Calculated properties

Sn2SSe3 [P3m1], -0.75% biaxial strain in the (0001) plane | PET-OMat-S+D3(BJ) (machine-learned potential) | average volume per atom 24.7 A^3/atom
r-boron nitride [R3m] | rVV10 (remark: doubtful) | cell length c 9.939 angstrom; vs experimental value: a = 2.504, c = 10.01 Å (rhombohedral, hexagonal axes)